GGA-PBEsol predicts that the Ir-Cu-Be compound IrCuBe<sub>2</sub> (Fm-3m) has an average volume per atom of 10.1 Å³/atom.
r2SCAN+rVV10 gives RbNa<sub>2</sub>Nb<sub>3</sub>O<sub>9</sub> (rubidium sodium niobium oxide) (P3c1) a magnetic moment per atom of 0.00 Bohr magnetons per atom.
Boltzmann equation in r2SCAN gives Rb<sub>2</sub>WO<sub>4</sub> (rubidium tungsten oxide) (Fd-3m) (temperature: 300) a r2SCAN direction-averaged lattice thermal conductivity κ<sub>L</sub> at 300 K of 1 W/m-K, a 300 K lattice thermal conductivity (LTC) in the lowest-κ direction from r2SCAN Boltzmann transport calculations of 1.00 W/m-K, a κ<sub>L</sub> anisotropy (max/min) at 300 K from the r²SCAN phonon BTE of 1.00, an average phonon linewidth-to-frequency ratio at 300 K from the Boltzmann transport equation with r2SCAN of 6.5 % and a relative coherence contribution to the lattice thermal conductivity at 300 K (BTE, r2SCAN) of 25 %.
GGA-PBEsol predicts that the Th-Pt-Cd compound Th<sub>3</sub>PtCd<sub>5</sub> (P-62m) has an E<sub>form</sub> of -0.35 eV per atom.
r2SCAN+rVV10 predicts that K2PdH3 (Immm) has a spin polarization of the current (negative for minority spin) of 0.0 %, a root mean square Fermi velocity of 7.33 10⁵ m/s, a lowest plasma frequency ω<sub>p</sub> along any direction of 1.02 eV, a ρ<sub>0λ</sub> of 34.0 10⁻¹⁶ Ω m², a ρ<sub>0λ</sub> along the optimal transport axis of 15.0 10⁻¹⁶ Ω m² and a worst-axis ρλ product of 223.2 10⁻¹⁶ Ω m².
r2SCAN, of the electrons alone, at long wavelengths predicts that TlLuTe<sub>2</sub> (thallium lutetium telluride) (R-3m) has a birefringence of 0.121 and an index of refraction of 3.008.
r2SCAN+U predicts that ZnCoO<sub>2</sub> (zinc cobalt oxide) (R-3m) has a D<sub>calc</sub> of 6.68 g/cm³.
the Bethe-Salpeter equation (on r2SCAN's bands) gives double perovskite Ba<sub>2</sub>MgWO<sub>6</sub> a lowest singlet exciton binding energy from the Bethe–Salpeter equation of 1.100 eV, an E(first bright exciton) − E(S<sub>1</sub>) of 614 meV, a total oscillator strength density of the lowest-lying bright exciton of 1.68 per nm³, an oscillator strength of the first bright exciton along its strongest polarization direction of 1.7 per nm³ and an exciton singlet–triplet splitting of 350.7 meV.